Calculated properties

Calculations on the gas-phase reaction AlMe2Cl + H2O → AlMeCl(OH) + CH4 with transition-state theory on ωB97M-V//PBE0-D3(BJ) (remark: not checked against measurements; the reactants first form a complex; the barrier from the reactants' complex may be much higher) yield a base-10 logarithm of the per-molecule reaction rate in s⁻¹ at 200 °C and p(co-reactant) = 100 Pa of 3.3, a base-10 logarithm of the per-molecule reaction rate in s⁻¹ at 300 °C and p(co-reactant) = 100 Pa of 3.1 and a base-10 logarithm of the per-molecule reaction rate in s⁻¹ at 400 °C and p(co-reactant) = 100 Pa of 3.1.

Calculations on the gas-phase reaction HfF4 + H2S → HfF3(SH) + HF with transition-state theory on r²SCAN-D4//PBE0-D3(BJ) (remark: not checked against measurements; the saddle lies below the separated products; the barrier from the reactants' complex may be much higher) yield a base-10 logarithm of the per-molecule reaction rate in s⁻¹ at 200 °C and p(co-reactant) = 100 Pa of -2.2, a base-10 logarithm of the per-molecule reaction rate in s⁻¹ at 300 °C and p(co-reactant) = 100 Pa of -0.5 and a base-10 logarithm of the per-molecule reaction rate in s⁻¹ at 400 °C and p(co-reactant) = 100 Pa of 0.1.

Calculations on the gas-phase reaction Rh(Me-amd)3 + H2 → RhH(Me-amd)2 + HMe-amd (Me-amd: N,N'-dimethylacetamidinato) with transition-state theory on PBE0-D3(BJ) (remark: not checked against measurements; oxidative addition wasn't searched) yield a base-10 logarithm of the per-molecule reaction rate in s⁻¹ at 200 °C and p(co-reactant) = 100 Pa of -6.5, a base-10 logarithm of the per-molecule reaction rate in s⁻¹ at 300 °C and p(co-reactant) = 100 Pa of -4.6 and a base-10 logarithm of the per-molecule reaction rate in s⁻¹ at 400 °C and p(co-reactant) = 100 Pa of -3.3.

Calculations on the gas-phase reaction Ta(NEtMe)5 + H2O → Ta(NEtMe)4(OH) + HNEtMe with transition-state theory on ωB97M(2)//PBE0-D3(BJ) (remark: not checked against measurements; the reactants first form a complex; the barrier from the reactants' complex may be much higher) yield a base-10 logarithm of the per-molecule reaction rate in s⁻¹ at 200 °C and p(co-reactant) = 100 Pa of 2.1, a base-10 logarithm of the per-molecule reaction rate in s⁻¹ at 300 °C and p(co-reactant) = 100 Pa of 2.0 and a base-10 logarithm of the per-molecule reaction rate in s⁻¹ at 400 °C and p(co-reactant) = 100 Pa of 2.0.

With transition-state theory on CCSD(T)//PBE0-D3(BJ), we obtain for the gas-phase reaction SiBr4 + HF → SiFBr3 + HBr (remark: not checked against measurements; the barrier from the reactants' complex may be much higher) a base-10 logarithm of the per-molecule reaction rate in s⁻¹ at 200 °C and p(co-reactant) = 100 Pa of -11.3, a base-10 logarithm of the per-molecule reaction rate in s⁻¹ at 300 °C and p(co-reactant) = 100 Pa of -8.7 and a base-10 logarithm of the per-molecule reaction rate in s⁻¹ at 400 °C and p(co-reactant) = 100 Pa of -6.9.